HfZrGe2O8 in Pmm2 (at p = 2 GPa) was studied in PBE+D3(BJ), where its V/N equals 10.5 Å³ per atom.
SnSi4C5 in P3m1 (biaxial ε∥ = -0.75%, (0001) plane) was studied in GFN1-xTB (tight binding), where its V/N equals 11.5 Å³ per atom.